When CaLa$_{2}$Ir (R3m, no. 160) (at a pressure of 2 GPa) is calculated with PET-OMat-S (machine-learned potential), the softest optical mode frequency at q = 0 (negative if unstable) is 65.07 cm^-1.